* amorphous InGaZnO_x (In/Ga/Zn molar ratio 2/3/1), O atom (bonded to 3 In at 2.01 to 2.09 Å), pristine, quenched model 1: LAK on r2SCAN geometries (remark: such values missed their lab check; a learned potential made the glass) electric quadrupole coupling constant C_Q of the O-17 nucleus 5.13 MHz
* O-vacancy defect near the interface of an amorphous HfO2 film on amorphous In3GaZn2O8, at a depth of 0.8 Å in amorphous HfO2 from interface 1: HISS (remark: one site in one model; one charge is only metastable; the defect moves or rebonds away from this site; a lower structure may be missing; the same calculation in HSE06 missed its lab check) E_t − E_v (+2/0), a-In3GaZn2O8 4.49 eV
* atomic C adsorbed on Si-terminated C54-TiSi2(111): rev-vdW-DF2 (remark: the surface itself rearranges) minimum adsorbate–surface C–Si distance 1.88 Å, minimum adsorbate–surface C–Ti distance 2.24 Å
* clean W(110), Cl atom (in Cl4Ta; bonded to Ta) of reacted TaCl5 (split into Cl4Ta (on W) and Cl (on W)), adsorption density 0.88 nm⁻²: r2SCAN on r2SCAN+rVV10 geometries (remark: other products may be lower) Bader atomic charge q(Cl) in the electronic ground state -0.57 e, final-state partial charge on Cl from Bader analysis, including the charge of the core hole 0.02 e, extra electrons in the adsorbate's Bader volumes with the core hole relative to the ground state (overestimate of charge transfer) 0.79
* RuO(acac)* → RuO* + acac* on Ru(10-11), acac: acetylacetonate: harmonic transition-state theory on RPBE//rev-vdW-DF2 (remark: DFT didn't follow the whole path) log10 of the forward rate constant in s⁻¹ at 200 °C 8.1, log10 of the forward rate constant in s⁻¹ at 300 °C 9.1, log10 of the forward rate constant in s⁻¹ at 400 °C 9.9, log10 of the reverse reaction rate per site in s⁻¹ at unit coverages and 300 °C 8.3
* the gas-phase reaction RhF4 → RhF3 + F: RPBE//PBE0-D3(BJ) (remark: not checked against measurements) Δ_rH(298 K) 302.8 kJ mol⁻¹
* Mg in place of Al at the 180° domain wall on (10-10) in wurtzite AlN, the zigzag inversion boundary IDB*, at +4% biaxial strain across the polar axis, charge -1, one defect per 94 Å² of wall: r2SCAN on r2SCAN+rVV10 geometries (remark: not checked against measurements; uncorrected for its images' field, which can attract the wall) defect–domain-wall binding energy (positive = attractive) 0.132 eV, energy difference between the two domains (absolute value) 0.000 eV
* (013) twin boundary of monoclinic HfO2: r2SCAN (remark: not checked against measurements; a lower structure may exist; the work of separation may be too high; may not be converged; may depend on the cell's size) work of separation, W_sep 2.25 J m⁻²
* interstitial H near the interface of HfO2 on In-terminated InP(001), 0.1 Å into the amorphous HfO2 from interface 2, the lower cation-terminated (001) face of InP against HfO2, bonded to 1 O at charge +1, bonded to 1 O at charge -1: TASK (remark: one site in one model; includes a wider rearrangement of the stack; the H stays a proton, with its electrons on the stack's own atoms; the same calculation in HSE06 missed its lab check) Hubbard U of the defect level, U_eff, with q = 0 as the middle charge state -1.01 eV
* the aqueous cleavage of the Si-N bond of Si(NH2)F2-N(SiH3)2 (a cluster model of silicon nitride) by OH⁻, 3 further explicit waters, etchant at 1 mol/L, associative path: ωB97M-V/SMD//B3LYP-D4 (remark: this method missed its lab check; ωB97M-V's Si-N barriers are far below those from measured etch rates) Gibbs free energy barrier at 25 °C (largest rise from the reactants or any preceding minimum) 62.3 kJ mol⁻¹, log10 of the Eyring rate constant per bond (s⁻¹) at 25 °C and 1 M etchant 1.9
* diamond (C), Mg_C defect, 1 × 10^20 defects per cm^3, each with charge +1 and 3 unpaired electrons, no phonon scattering by free carriers: r2SCAN + T-matrix and Boltzmann transport (remark: this method missed its lab check on dopants that give free carriers; leaves out scattering by the defect's spin or reorientation) avg. phonon-defect scattering rate (ΔM only, f = 4 THz) 0.047 ns⁻¹, avg. phonon-defect scattering rate (ΔM only, f = 6 THz) 0.27 ns⁻¹, avg. phonon-defect scattering rate (ΔM only, f = 8 THz) 1.0 ns⁻¹, avg. phonon-defect scattering rate (ΔM only, f = 12 THz) 10 ns⁻¹, avg. phonon-defect scattering rate (ΔM only, f = 16 THz) 64 ns⁻¹, avg. phonon-defect scattering rate (ΔM only, f = 24 THz) 49 ns⁻¹
* TiO2:Al (rutile, 2 Al_Ti + 1 V_O in 16 f.u.), configuration: lowest energy found, film: (001) pseudomorphic on RuO2, space group: Cm, axes: ideal rutile with a ≤ b, single domain, 0 K, fixed strain: PBEsol (remark: the same calculation in r2SCAN+rVV10 missed its lab check; the rutile cell can't hold a distortion that may lower it; functionals disagree on whether it's polar; the cell is polar, so this may be a frozen ferroelectric's response; undoped rutile TiO2 comes out much too soft) secant permittivity along the film normal between ±1 MV/cm 246, induced OOP polarization at 1 MV/cm (dielectrically stiffer sense) 20.09 μC/cm², ESD (1 MV/cm, field normal to film, stiffer sense) 6.45 J/cm³
* the gas-phase dissociative electron attachment e⁻ + SnCl2(AsH3) → SnCl(AsH3)⁻ (as loosely held pieces) + Cl: r2SCAN-D4//ωB97X-D3(BJ) (remark: not checked against measurements) thermodynamic threshold (T = 0 K) 2.68 eV
* alpha-quartz SiO2 (P3221), C_Si defect, charge -1, spin 1/2, about C1 symmetry, nucleus: O with 2 Si at 1.60 to 1.61 Å, 3.78 Å from the atom with the most spin: DD-PBE0 on HSE06 geometries (remark: this charge is never the stable one) ¹⁷O isotropic hyperfine coupling constant -6.58 MHz, electron–nuclear dipolar coupling constant T for ¹⁷O (A∥ = A_iso + 2T) -0.58 MHz, ¹⁷O NQCC -5.93 MHz, N↑ − N↓ in the atom's Voronoi cell 0.003 electrons
* loss of one F atom from adsorbed SiHF2 to the Mo(321) surface, leaving SiHF* and F*: harmonic transition-state theory on optB88-vdW//rev-vdW-DF2 (remark: the same calculation in rev-vdW-DF2 missed its lab check on barriers) log10 of the forward rate constant in s⁻¹ at 200 °C 9.6, log10 of the forward rate constant in s⁻¹ at 300 °C 10.3, log10 of the forward rate constant in s⁻¹ at 400 °C 10.7, log10 of the reverse reaction rate per site in s⁻¹ at unit coverages and 300 °C 4.1
* (10-10)-cut slab of B4 (wurtzite, P63mc) GaN with 6 cationic layers and vacuum on both sides, nothing adsorbed on either face: r2SCAN+rVV10 (remark: not checked against measurements) mean bond length of surface nitrogen with 3 cation neighbours 1.86 Å, average Bader charge on surface N atoms bonded to 3 cations -1.54 e, mean bond length of surface nitrogen with 4 cation neighbours 1.94 Å, average Bader charge on surface N atoms bonded to 4 cations -1.59 e